Calculated properties

rock-salt PbSe (Fm-3m), Bi substituting for Pb, 25% Bi / DFT-PBE / theoretical gap between filled and empty levels 0.000 eV
ZrPtSi (Pnma), neutral Pt-on-Zr antisite, 24-atom cell / TPSS / theoretical gap between filled and empty levels 0.000 eV
In6As5Sb (P3m1, #156) / DFT-r2SCAN / theoretical gap between filled and empty levels 0.000 eV
SiGe (P3m1), Ga substituting for Si (site 2 of 4), 1 in 16 / DFT (LDA) / theoretical gap between filled and empty levels 0.000 eV
Si2SnGe (Pmm2, #25), indium dopant on a silicon site (In_Si) (next to 4 Sn), substitution level 1/12 / r2SCAN+rVV10 / theoretical gap between filled and empty levels 0.000 eV
SnPbSi6 (R3m, #160), neutral lead vacancy (V_Pb), 32 atoms per supercell / DFT (LDA) / theoretical gap between filled and empty levels 0.000 eV
Li2VAlO4 (P2/m), neutral H interstitial, 32-atom cell / DFT-PBE / theoretical gap between filled and empty levels 0.000 eV
GaAl5P4Sb2 (Cm, #8), magnesium dopant on an aluminum site (Mg_Al) (site 3 of 5), 10% Mg doping / DFT-PBEsol / theoretical gap between filled and empty levels 0.000 eV